First-principles data

BaAu<sub>2</sub>Ga<sub>2</sub> (I4/mmm, No. 139)
functional: hybrid DFT (HSE06)
near-Fermi-level density of states (DOS, window half-width ≈ 0.2 eV): 0.460 states/eV per atom

LaAu<sub>4</sub> (I4/mmm, No. 139)
functional: DFT-PBEsol
near-Fermi-level density of states (DOS, window half-width ≈ 0.2 eV): 0.364 states/eV per atom
VRH shear modulus G: 20.34 GPa
Hill Young's modulus E<sub>H</sub>: 57.63 GPa
c<sub>11</sub>: 159.3 GPa
c<sub>12</sub>: 112.7 GPa
c<sub>13</sub>: 86.59 GPa

Ca2AuZn3 (R-3m)
functional: DFT-PBEsol
near-Fermi-level density of states (DOS, window half-width ≈ 0.2 eV): 0.526 states/eV per atom
VRH shear modulus G: 31.68 GPa
Hill Young's modulus E<sub>H</sub>: 81.85 GPa
c<sub>11</sub>: 107.8 GPa
c<sub>12</sub>: 43.63 GPa
c<sub>13</sub>: 43.96 GPa

PdNiIn<sub>2</sub> (Fm-3m, No. 225)
functional: PBEsol+SOC
near-Fermi-level density of states (DOS, window half-width ≈ 0.2 eV): 0.404 states/eV per atom

W<sub>2</sub>MnSe<sub>4</sub>Te<sub>2</sub> (P3m1, No. 156)
functional: PBEsol+SOC
remark: not the ground state
near-Fermi-level density of states (DOS, window half-width ≈ 0.2 eV): 0.330 states/eV per atom
largest atomic spin magnetic moment: 2.419 μB
maximum absolute local orbital moment: 0.114 μB

TiAl3-type TaPd<sub>3</sub>, +3% biaxial strain in (001), no Poisson relaxation
functional: DFT-PBEsol
near-Fermi-level density of states (DOS, window half-width ≈ 0.2 eV): 0.389 states/eV per atom
avg. Fermi velocity v<sub>F</sub>: 5.009 10⁵ m/s
energy relative to the unstrained structure: 41.13 meV atom⁻¹
average in-plane normal stress (+ tensile, − compressive): 13.54 GPa

Li<sub>2</sub>CdIn (F-43m, No. 216), in the unit cell of Li<sub>2</sub>IrIn
functional: HSE12
near-Fermi-level density of states (DOS, window half-width ≈ 0.2 eV): 0.179 states/eV per atom
avg. Fermi velocity v<sub>F</sub>: 14.42 10⁵ m/s

CoCu5 (Cmmm), on the lattice of PdCu5
functional: WC
near-Fermi-level density of states (DOS, window half-width ≈ 0.2 eV): 0.844 states/eV per atom
spin polarization ratio near the Fermi energy: -64.84 %
largest atomic spin magnetic moment: 1.437 μB

CaMg<sub>6</sub>Sc (P-6m2, No. 187)
functional: r2SCAN-L
near-Fermi-level density of states (DOS, window half-width ≈ 0.2 eV): 0.781 states/eV per atom

Ta2GaC (R3m)
functional: DFT (r2SCAN)
near-Fermi-level density of states (DOS, window half-width ≈ 0.2 eV): 0.325 states/eV per atom
avg. Fermi velocity v<sub>F</sub>: 5.882 10⁵ m/s

Ga<sub>5</sub>N<sub>2</sub>AsSb<sub>2</sub> (R3m, No. 160)
functional: vdW-DF
near-Fermi-level density of states (DOS, window half-width ≈ 0.2 eV): 0.152 states/eV per atom

BaSbAs (Amm2, No. 38), P = 1.5 GPa
functional: hybrid DFT (HSE06)
remark: doubtful
near-Fermi-level density of states (DOS, window half-width ≈ 0.2 eV): 0.237 states/eV per atom

VTl<sub>2</sub>F<sub>4</sub> (I4/mmm, No. 139), biaxial ε<sub>∥</sub> = +0.8%, (001) plane
functional: rMS-RPBEl
near-Fermi-level density of states (DOS, window half-width ≈ 0.2 eV): 0.230 states/eV per atom
spin polarization ratio near the Fermi energy: 88.28 %
largest atomic spin magnetic moment: 2.640 μB

Mo<sub>2</sub>Pb<sub>3</sub>Sb (Fmm2, No. 42), in the unit cell of Mo<sub>2</sub>Sn<sub>3</sub>Sb
functional: AM05
near-Fermi-level density of states (DOS, window half-width ≈ 0.2 eV): 0.569 states/eV per atom

TaCu2Al3 (P4mm)
functional: WC
near-Fermi-level density of states (DOS, window half-width ≈ 0.2 eV): 0.461 states/eV per atom

ZrTiTe4 (C2/m), at 1 GPa
functional: vdW-DF3-opt1
near-Fermi-level density of states (DOS, window half-width ≈ 0.2 eV): 0.392 states/eV per atom

CuNiSn (P4/nmm, No. 129)
functional: SCAN
near-Fermi-level density of states (DOS, window half-width ≈ 0.2 eV): 0.560 states/eV per atom

AlBAsSb (R3m, No. 160)
functional: DFT (r2SCAN)
near-Fermi-level density of states (DOS, window half-width ≈ 0.2 eV): 0.142 states/eV per atom

ScTiCo<sub>4</sub> (F-43m, No. 216)
functional: hybrid DFT (HSE06)
near-Fermi-level density of states (DOS, window half-width ≈ 0.2 eV): 0.706 states/eV per atom

Ni<sub>8</sub>Sn (I4/mmm, No. 139)
functional: r2SCAN+SOC
near-Fermi-level density of states (DOS, window half-width ≈ 0.2 eV): 1.111 states/eV per atom
largest atomic spin magnetic moment: 0.594 μB
maximum absolute local orbital moment: 0.038 μB

GaAl<sub>4</sub>N<sub>2</sub>Sb<sub>3</sub> (I-4m2, No. 119)
functional: DFT (r2SCAN)
near-Fermi-level density of states (DOS, window half-width ≈ 0.2 eV): 0.350 states/eV per atom

Ga<sub>3</sub>GeSe<sub>2</sub> (Immm, No. 71)
functional: hybrid DFT (HSE06)
near-Fermi-level density of states (DOS, window half-width ≈ 0.2 eV): 0.193 states/eV per atom
VRH shear modulus G: 39.47 GPa
Hill Young's modulus E<sub>H</sub>: 98.02 GPa
isotropic Poisson ratio (VRH): 0.242
longitudinal wave velocity of the polycrystalline aggregate: 4.360 km s⁻¹
polycrystalline transverse sound velocity: 2.545 km s⁻¹

NbVN<sub>2</sub> (P3m1, No. 156)
functional: DFT (LDA)
near-Fermi-level density of states (DOS, window half-width ≈ 0.2 eV): 0.539 states/eV per atom
avg. Fermi velocity v<sub>F</sub>: 2.745 10⁵ m/s

LaAg2GeSi (I4mm), +2.4% biaxial strain in the (001) plane
functional: DFT (LDA)
near-Fermi-level density of states (DOS, window half-width ≈ 0.2 eV): 0.293 states/eV per atom